Calculated properties

## ordered Hf0.5Zr0.5Al2 [F-43m]
PBEsol + spin-orbit coupling results
superconducting temperature at other mu star (0.10): 0.00 K
superconducting temperature at other mu star (0.16): 0.00 K

## Cl2 H12 Sr7 [P-6], electrons in the conduction band
HSE06 + spin-orbit coupling results
Seebeck coefficient at 300 K (doping 1e+18 per cm³): -685 μV/K
Seebeck coefficient at 300 K (doping 1e+19 per cm³): -487 μV/K
Seebeck coefficient at 300 K (doping 1e+20 per cm³): -291 μV/K
Seebeck coefficient at 300 K (doping 1e+21 per cm³): -117 μV/K

## CaYCuS3 [Cmcm]
r²SCAN + spin-orbit coupling results
undoped carriers of each sign (900 K): 1.2e+16 per cm³

## double perovskite Bi2FeCrO6
r²SCAN+U results
highest phonon frequency: 676 cm-1
highest longitudinal phonon frequency at gamma: 676 cm-1
mean phonon frequency: 309 cm-1
Debye temperature of the mean phonon frequency: 592 K
widest phonon gap: 45 cm-1
zero point energy: 57.4 meV/atom